Simulation summary

With r2SCAN+rVV10, we obtain for monolayer GaTe on PtTe2 an unrelaxed W_sep of 0.292 J m-2, a vertical distance between the monolayer and the surface of 3.35 angstrom, a contact work function of 4.41 eV and a vacuum level shift on adding the 2D layer of -0.0843 eV.

Calculations on RbI(100) on a Ca₂GeO₄(100) substrate with r2SCAN+rVV10 with HSE06 band edges yield a valence-band offset (RbI minus Ca₂GeO₄) of 0.970 eV and a conduction-band offset (RbI minus Ca₂GeO₄) of 0.122 eV.

With r2SCAN+rVV10, we obtain for Cd(0001)/polar orthorhombic hafnia-structured HfO₂(100) an interface distance d_int of 2.59 angstrom.

Calculations on ScAl₃C₃(101̄4) on a hexagonal GaN(101̄0) substrate, lattice match 4 with r2SCAN+rVV10 with HSE06 band edges yield a valence-band offset (ScAl₃C₃ minus GaN) of 2.00 eV and a conduction-band offset (ScAl₃C₃ minus GaN) of -0.472 eV.